Computed values

[r2SCAN] 3C-GaP, nearest-neighbor Va_P–H_i pair, charge 0, C2v symmetry, atom: the defect's H, with 2 Ga as neighbours (remark: the cell may be too small; may depend on the cell's size and k-points): Ga-H-Ga angle = 160 °